First-principles data

According to transition-state theory on ωB97M-V//r²SCAN+rVV10, the reaction HfCl4 → HfCl3* + Cl* at a full inhibitor layer of trimethoxy(propyl)silane (bound by Si(nPr)(OMe)3 + H* → SiC5H13O2* + CH4O; 2.5 per nm²), less one molecule per cell, on amorphous HfO2 with 6.7 OH/nm² (1.19 nm² cell, gas at 10 Pa) (remark: not checked against measurements; from a constrained structure, not a true saddle; one patch of a glass that a learned potential made; with estimated vibrations) has a log10(k/s⁻¹) from the adsorbed state at 250 °C of 5.6.

At the transition-state theory on rev-vdW-DF2//r²SCAN+rVV10 level, the reaction O-[C6H15Si]* + Ru(EtCp)2 → O-Ru(EtCp)* + [C6H15Si]EtCp (Ru(EtCp)2 = bis(ethylcyclopentadienyl)ruthenium) at a full inhibitor layer of (tert-butyl)(dimethylamino)dimethylsilane (bound by SiMe2(tBu)(NMe2) + H* → SiC6H15* + C2H7N; 0.7 per nm²) on SiOCH, modeled as methylated amorphous SiO2 with 2.8 Si-CH3 and 1.4 OH per nm² (1.45 nm² cell, gas at 10 Pa) (remark: not checked against measurements; a structure isn't fully relaxed; from a constrained structure, not a true saddle; one patch of a glass that a learned potential made; the slab may have a lower form; with estimated vibrations) shows a log10(k/s⁻¹) from the adsorbed state at 250 °C of -19.8.

According to transition-state theory on ωB97M-V//r²SCAN+rVV10, the reaction O-H* + Ru(tmm)(CO)3 → O-Ru(CO)3(tmm·H)* (Ru(tmm)(CO)3 = tricarbonyl(trimethylenemethane)ruthenium) at a full inhibitor layer of butylphosphonic acid (bound by BuPO3H2 + OH* → PC4H10O3* + H2O; 5.4 per nm²) on amorphous Al2O3 with 7.2 OH/nm² (1.11 nm² cell, gas at 10 Pa) (remark: not checked against measurements; a structure isn't fully relaxed; from a constrained structure, not a true saddle; one patch of a glass that a learned potential made; the reference layer relaxed to a lower form; the slab has a lower form; with estimated vibrations) has a log10(k/s⁻¹) from the adsorbed state at 250 °C of -119.2.

According to transition-state theory on ωB97M-V//r²SCAN+rVV10, the reaction N-H* + Mo(NMe2)4 → N-Mo(NMe2)3* + HNMe2 (Mo(NMe2)4 = tetrakis(dimethylamido)molybdenum) on β-Si3N4(0001) with surface group densities of 6.0 nm⁻² (OH) and 6.0 nm⁻² (NH) (1.50 nm² cell, gas at 10 Pa) (remark: r2SCAN+rVV10 missed its lab check on sticking probabilities; a higher saddle may lie on the way; an unconfirmed saddle; its electronic state is in doubt; the slab has a lower form; with estimated vibrations) has a log10(k/s⁻¹) from the adsorbed state at 250 °C of -2.6.

According to transition-state theory on rev-vdW-DF2//r²SCAN+rVV10, the reaction [C5H4N]* + Ru(tmm)(CO)3 → [C5H4N]Ru(tmm)(CO)2* + CO (Ru(tmm)(CO)3 = tricarbonyl(trimethylenemethane)ruthenium) at a full inhibitor layer of pyridine (bound by pyridine → C5H4N* + ½ H2; 4.7 per nm²) on W(110) (clean surface) (1.48 nm² cell, gas at 10 Pa) (remark: not checked against measurements; from a constrained structure, not a true saddle; other bonds change too; with estimated vibrations) has a log10(k/s⁻¹) from the adsorbed state at 250 °C of -17.0.

At the transition-state theory on optB88-vdW//r²SCAN+rVV10 level, the reaction Mo(cht)(CO)3 → Mo(cht)(CO)2* + CO* (Mo(cht)(CO)3 = tricarbonyl(cycloheptatriene)molybdenum) at a full inhibitor layer of acetylacetone (enol) (bound by Hacac → C5H7O2* + ½ H2; 3.3 per nm²) on Mo(110) (clean surface) (1.54 nm² cell, gas at 10 Pa) (remark: not checked against measurements; from a constrained structure, not a true saddle; with estimated vibrations) shows a log10(k/s⁻¹) from the adsorbed state at 250 °C of -25.7.

At the transition-state theory on rev-vdW-DF2//r²SCAN+rVV10 level, the reaction CF3C2H4SH → C3H4F3S* + H* (by C-H scission) on bare Ru(0001) (1.01 nm² cell, gas at 10 Pa) (remark: this method missed its lab check on sticking probabilities; with estimated vibrations) shows a log10(k/s⁻¹) from the adsorbed state at 250 °C of 7.5.